triclinic CaBi6O4(PO4)4 (#2) was studied in r2SCAN, where its ν of the strongest IR band equals 978 1/cm, its integrated IR intensity (strongest peak) equals 4551 km/mol, its IR intensity summed over all modes equals 31076 km/mol and its max. polar LO freq. equals 1119 1/cm.
Within r2SCAN+U and HSE06, orthorhombic CaV4O10 (#25) is found to have a ν of the strongest IR band of 537 1/cm, an integrated IR intensity (strongest peak) of 5144 km/mol, an IR intensity summed over all modes of 16974 km/mol and a max. polar LO freq. of 1096 1/cm.
Within r2SCAN and HSE06, BaAg(SeO3)2 (C2/c) is found to have a ν of the strongest IR band of 643 1/cm, an integrated IR intensity (strongest peak) of 2560 km/mol, an IR intensity summed over all modes of 5689 km/mol and a max. polar LO freq. of 847 1/cm.
Within r2SCAN and HSE06, hexagonal La3CrWO6S3 (#176) is found to have a ν of the strongest IR band of 327 1/cm, an integrated IR intensity (strongest peak) of 2392 km/mol, an IR intensity summed over all modes of 12484 km/mol and a max. polar LO freq. of 642 1/cm.
Within r2SCAN+U and HSE06, rutile FeF2 (P42/mnm) is found to have a ν of the strongest IR band of 415 1/cm, an integrated IR intensity (strongest peak) of 356 km/mol, an IR intensity summed over all modes of 724 km/mol and a max. polar LO freq. of 540 1/cm.
Y2MgHfO6 (P21/c) was studied in r2SCAN, where its ν of the strongest IR band equals 420 1/cm, its integrated IR intensity (strongest peak) equals 896 km/mol, its IR intensity summed over all modes equals 8769 km/mol and its max. polar LO freq. equals 687 1/cm.
Within r2SCAN+rVV10 and r2SCAN, ZnInGaSe3S (P1) is found to have a ν of the strongest IR band of 330 1/cm, an integrated IR intensity (strongest peak) of 281 km/mol, an IR intensity summed over all modes of 1545 km/mol and a max. polar LO freq. of 352 1/cm.
Within r2SCAN, tetragonal CaAu2S2 (#141) is found to have a ν of the strongest IR band of 158 1/cm, an integrated IR intensity (strongest peak) of 387 km/mol, an IR intensity summed over all modes of 1214 km/mol and a max. polar LO freq. of 378 1/cm.
Within r2SCAN, cubic Rb3P6N11 (#213) is found to have a ν of the strongest IR band of 1113 1/cm, an integrated IR intensity (strongest peak) of 7182 km/mol, an IR intensity summed over all modes of 22992 km/mol and a max. polar LO freq. of 1257 1/cm.
orthorhombic RbOH (#36) was studied in r2SCAN, where its ν of the strongest IR band equals 3561 1/cm, its integrated IR intensity (strongest peak) equals 227 km/mol, its IR intensity summed over all modes equals 920 km/mol and its max. polar LO freq. equals 3612 1/cm.
cubic Zn2Ge3O8 (#212) was studied in r2SCAN, where its ν of the strongest IR band equals 539 1/cm, its integrated IR intensity (strongest peak) equals 2400 km/mol, its IR intensity summed over all modes equals 8381 km/mol and its max. polar LO freq. equals 778 1/cm.
monoclinic CaSnGeO5 (#15) was studied in r2SCAN, where its ν of the strongest IR band equals 742 1/cm, its integrated IR intensity (strongest peak) equals 850 km/mol, its IR intensity summed over all modes equals 5219 km/mol and its max. polar LO freq. equals 838 1/cm.
Within r2SCAN, orthorhombic Zn2(SeO3)F2 (#62) is found to have a ν of the strongest IR band of 706 1/cm, an integrated IR intensity (strongest peak) of 770 km/mol, an IR intensity summed over all modes of 3256 km/mol and a max. polar LO freq. of 827 1/cm.
rhombohedral RbSmS2 (#166) was studied in r2SCAN+rVV10 and r2SCAN, where its ν of the strongest IR band equals 172 1/cm, its integrated IR intensity (strongest peak) equals 1178 km/mol, its IR intensity summed over all modes equals 1459 km/mol and its max. polar LO freq. equals 289 1/cm.
KTlBr4 (Pnna) was studied in r2SCAN+rVV10 and r2SCAN, where its ν of the strongest IR band equals 187 1/cm, its integrated IR intensity (strongest peak) equals 72.5 km/mol, its IR intensity summed over all modes equals 417 km/mol and its max. polar LO freq. equals 210 1/cm.
Within r2SCAN, LiAuS (Fddd) is found to have a ν of the strongest IR band of 273 1/cm, an integrated IR intensity (strongest peak) of 223 km/mol, an IR intensity summed over all modes of 877 km/mol and a max. polar LO freq. of 375 1/cm.
cubic TiV2O4 (#227) was studied in PBEsol+U, where its ν of the strongest IR band equals 621 1/cm, its integrated IR intensity (strongest peak) equals 4993 km/mol, its IR intensity summed over all modes equals 5610 km/mol and its max. polar LO freq. equals 728 1/cm.
tetragonal CsN3 (I4/mcm) was studied in r2SCAN, where its ν of the strongest IR band equals 2091 1/cm, its integrated IR intensity (strongest peak) equals 2080 km/mol, its IR intensity summed over all modes equals 2263 km/mol and its max. polar LO freq. equals 2143 1/cm.
ZnMnAl4Se8 (P-4) was studied in r2SCAN+rVV10 and HSE06, where its ν of the strongest IR band equals 370 1/cm, its integrated IR intensity (strongest peak) equals 1121 km/mol, its IR intensity summed over all modes equals 4148 km/mol and its max. polar LO freq. equals 402 1/cm.
Within r2SCAN+U and HSE06, triclinic BaTaV2O8 (#1) is found to have a ν of the strongest IR band of 665 1/cm, an integrated IR intensity (strongest peak) of 4804 km/mol, an IR intensity summed over all modes of 17130 km/mol and a max. polar LO freq. of 984 1/cm.
Within r2SCAN, rhombohedral Ca3Lu4O9 (#146) is found to have a ν of the strongest IR band of 360 1/cm, an integrated IR intensity (strongest peak) of 3733 km/mol, an IR intensity summed over all modes of 12052 km/mol and a max. polar LO freq. of 672 1/cm.
monoclinic Sn3Se2S2 (#12) was studied in r2SCAN+rVV10 and r2SCAN, where its ν of the strongest IR band equals 133 1/cm, its integrated IR intensity (strongest peak) equals 598 km/mol, its IR intensity summed over all modes equals 2497 km/mol and its max. polar LO freq. equals 281 1/cm.
NiMoO4 (Cmcm) was studied in r2SCAN+U and HSE06, where its ν of the strongest IR band equals 738 1/cm, its integrated IR intensity (strongest peak) equals 1400 km/mol, its IR intensity summed over all modes equals 3993 km/mol and its max. polar LO freq. equals 993 1/cm.
Within r2SCAN+rVV10 and r2SCAN, orthorhombic Ga2Te2S (#44) is found to have a ν of the strongest IR band of 372 1/cm, an integrated IR intensity (strongest peak) of 527 km/mol, an IR intensity summed over all modes of 1259 km/mol and a max. polar LO freq. of 403 1/cm.